Task: estimate the r²SCAN result for orthorhombic titanium tin oxide TiSn₅O₁₂ (Cmmm).
Answer: density 6.51 g/cm³, energy above competing phases 17 meV/atom and cohesive energy 5.15 eV/atom

Q: What does r²SCAN give for rhombohedral La₂CCl (R-3m)?
A: The density is 5.70 g/cm³, the energy above competing phases is -39 meV/atom, the cohesive energy is 5.46 eV/atom and the states at Fermi level is 0.41 per eV per atom.

Q: What does r²SCAN give for orthorhombic iron nitride FeN₂ (Pnnm)?
A: The density is 5.77 g/cm³, the energy above competing phases is 269 meV/atom, the cohesive energy is 4.58 eV/atom and the states at Fermi level is 0.22 per eV per atom.

Q: What does r²SCAN give for Hf4N5 (C2/m)?
A: The density is 11.35 g/cm³, the energy above competing phases is -12 meV/atom, the cohesive energy is 7.39 eV/atom and the states at Fermi level is 0.18 per eV per atom.